First-principles data

According to HSE12s, a 2D sheet of Ti<sub>2</sub>ZrMoTe<sub>8</sub> (titanium zirconium molybdenum telluride) (remark: doubtful: this k-mesh is coarse for a metal) has a workfunction of 5.19 eV. At the rMS-RPBEl level, W substituting for Cr in Mo7Cr (space group R-3m) (1 in 4) (remark: doubtful: it includes the strain energy of another functional's geometry) shows an energy of substitution of -0.47 eV. According to r2SCAN meta-GGA, the (001) facet of TiTaB<sub>3</sub> (titanium tantalum boride) (space group Cmcm, No. 63) (thickness t = 7.7 Å) has a surface energy of 3.85 J/m2. According to HISS, the ordered Mg<sub>0.4</sub>Zn<sub>0.6</sub>S(100) surface (space group I-4m2, No. 119) (thickness t = 3.9 Å) has a computed E<sub>gap</sub> of 4.61 eV. According to r²SCAN+SOC, the (100) facet of Hf-Pt-Cu compound HfPt<sub>2</sub>Cu (space group I4/mmm, No. 139) (thickness t = 7.9 Å) (remark: doubtful: it includes the strain energy of another functional's geometry) has a surface energy of 2.44 J/m2. According to HSE06 hybrid DFT, the (11-20) surface of V4AlC2P (space group P-6m2) (5.9 Å film) has a near-Fermi-level density of states (DOS, window half-width ≈ 0.2 eV) of 0.474 states/eV per atom. At the r2SCAN meta-GGA level, substitutional Ti on the vanadium site in α-trizinc divanadate (substitution level 1/4) shows a unit cell dimension a of 6.043 Å, a cell length b of 11.62 Å, a unit-cell parameter c of 8.263 Å, an average distance from the impurity site to the 4 nearest atoms of 1.836 Å and a volume change per atom of 0.790 %. According to r2SCAN meta-GGA, the (110) surface of RuNi4 (space group I4/m) (11.9 Å film) has a near-Fermi-level density of states (DOS, window half-width ≈ 0.2 eV) of 1.566 states/eV per atom. According to DFT (PBEsol), CuRhCo12Pd2 (space group Imm2) has a mean Cu–neighbor distance (12 nearest neighbors) of 2.520 Å. According to HSE12s, PtPd5Ag4 (space group P4/mmm) (remark: doubtful) has a near-Fermi-level density of states (DOS, window half-width ≈ 0.2 eV) of 0.523 states/eV per atom. At the r2SCAN meta-GGA level, the (010) surface of Y6PtZn5 (space group Cmmm) (7.4 Å film) shows a ⟨d<sub>NN</sub>⟩ of 3.006 Å, a vertical distance between the film's topmost and bottommost nuclei of 5.191 Å and a minimum distance between any two atoms of 2.981 Å. At the r2SCAN meta-GGA level, the ordered Mg<sub>0.2</sub>Hg<sub>0.8</sub>Se<sub>0.2</sub>Te<sub>0.8</sub>(010) surface (space group Imm2, No. 44) (thickness t = 6.8 Å) shows a ⟨d<sub>NN</sub>⟩ of 2.730 Å, a vertical distance between the film's topmost and bottommost nuclei of 5.108 Å and a minimum distance between any two atoms of 2.528 Å. At the r²SCAN+SOC level, the GaGe<sub>2</sub>Bi(110) surface (space group I-42d, No. 122) (thickness t = 4.2 Å) shows a workfunction of 4.34 eV. At the HSE06 hybrid DFT level, substitutional Zr on the La site in KLaTi<sub>2</sub>O<sub>6</sub> (potassium lanthanum titanium oxide) (space group Imm2, No. 44) (substitution level 1/4) shows a computed largest spacing between adjacent energy levels near the Fermi level of 3.681 eV and a computed E<sub>LUMO</sub> − E<sub>HOMO</sub> of 0.000 eV. At the DFT-LDA level, the (11-20) facet of Ir-Co-Al compound Ir<sub>2</sub>CoAl (space group P3m1, No. 156) (thickness t = 4.1 Å) shows a near-Fermi-level density of states (DOS, window half-width ≈ 0.2 eV) of 1.389 states/eV per atom, a spin polarization around the Fermi energy of -13.84 % and a highest spin magnetic moment among all atomic sites of 1.361 μ_B. According to DFT (PBEsol), the (11-20) facet of NdAlH<sub>6</sub> (neodymium aluminum hydride) (space group R-3m, No. 166) (thickness t = 6.3 Å) has a surface energy of 0.50 J/m2. At the HISS+SOC level, Na<sub>2</sub>Li<sub>2</sub>PbSb<sub>2</sub> (sodium lithium lead antimonide) (space group R-3m, No. 166) shows an electron effective mass of 0.30 m_0. At the DFT (PBEsol) level, the (001) surface of NbIr (space group Pmma) (9.6 Å film) shows a surface energy of 2.62 J/m2. According to rVV10, the Bi<sub>3</sub>Te<sub>2</sub>Se<sub>2</sub>(110) surface (space group C2/m, No. 12) (thickness t = 8.3 Å) (remark: doubtful: it includes the strain energy of another functional's geometry) has a surface energy of 0.42 J/m2. At the DFT (PBEsol) level, the (11-20) surface of Pb2SnSTe2 (space group P3m1) (4.4 Å film) shows an electron affinity (EA) of 3.52 eV. According to r2SCAN meta-GGA, Mg2GaGe (space group P21/m) has an atomic volume of 19.7 Å^3/atom. According to HSE06 hybrid DFT, the (11-20) facet of Y-Pd-Ag compound Y<sub>3</sub>PdAg<sub>2</sub> (space group P-3m1, No. 164) (thickness t = 10.0 Å) has a near-Fermi-level density of states (DOS, window half-width ≈ 0.2 eV) of 0.673 states/eV per atom. At the HSE06 hybrid DFT level, neutral Li in an interstitial position in Ba<sub>2</sub>SrB<sub>2</sub>O<sub>6</sub> (space group C2/m, No. 12) (relative to the pure elements, supercell of 33 atoms) (remark: doubtful: it includes the strain energy of another functional's geometry) shows an E<sub>form</sub> of 1.57 eV. At the r2SCAN meta-GGA level, the (100) surface of Cu8GaAl2 (space group P-1) (7.1 Å film) shows a surface energy of 1.74 J/m2. At the HSE06 hybrid DFT level, substitutional Ga on the Tl site (10-fold site) in Sr-Tl compound Sr<sub>5</sub>Tl<sub>3</sub> (space group Fmmm, No. 69) (substitution level 1/12) shows an energy of substitution of 0.44 eV. According to HSE06 hybrid DFT, a neutral Pb vacancy (next to 5 S and 1 Te) in Pb<sub>3</sub>S<sub>2</sub>Te (space group P-1, No. 2) (24-atom host supercell) has a computed largest spacing between adjacent energy levels near the Fermi level of 1.053 eV and a computed E<sub>LUMO</sub> − E<sub>HOMO</sub> of 0.000 eV. According to HSE06 hybrid DFT, substitutional Cd on the In site in Ti<sub>2</sub>Pd<sub>2</sub>InSb (titanium palladium indium antimonide) (space group Fdd2, No. 43) (substitution level 1/4) (remark: doubtful: the moment doesn't fit the electron count, so bands are partly filled on this k-mesh) has a computed largest spacing between adjacent energy levels near the Fermi level of 0.393 eV, a computed E<sub>LUMO</sub> − E<sub>HOMO</sub> of 0.000 eV, a net magnetic moment of the simulation cell (spin only) of 0.503 μ_B and a highest spin magnetic moment among all atomic sites of 0.225 μ_B. At the r2SCAN meta-GGA level, substitutional Ti on the Fe site in KFeSe<sub>2</sub> (potassium iron selenide) (space group C2/c, No. 15) (substitution level 1/8) shows a unit cell dimension a of 7.400 Å, a cell length b of 11.81 Å, a unit-cell parameter c of 5.687 Å, an average distance from the impurity site to the 4 nearest atoms of 2.405 Å and a volume change per atom of 1.454 %. At the r²SCAN+D3(BJ) level, ordered BiSbS<sub>0.5</sub>Te<sub>2.5</sub> (space group Cm, No. 8) shows an average spacing between adjacent layers of 10.32 Å. According to SevenNet-l3i5 (machine-learned potential), Ga<sub>2</sub>Al<sub>6</sub>N<sub>6</sub>AsP (space group Cm, No. 8) has an atomic volume of 13.1 Å^3/atom. According to SevenNet-0 (machine-learned potential), K<sub>2</sub>HF (space group R-3m, No. 166) has a G<sub>H</sub> of 13.33 GPa, a Young's modulus (Voigt–Reuss–Hill average) of 34.56 GPa, an elastic tensor component C<sub>11</sub> of 45.74 GPa, an elastic tensor component C<sub>12</sub> of 19.69 GPa, an elastic tensor component C<sub>13</sub> of 20.11 GPa and an elastic tensor component C<sub>33</sub> of 44.00 GPa. According to HSE06 hybrid DFT, a neutral Nb-on-Ru antisite in Nb2MoRu (space group P4/mmm) (32-atom cell, from the pure elements) (remark: doubtful: it includes the strain energy of another functional's geometry) has an E<sub>form</sub> of 1.00 eV.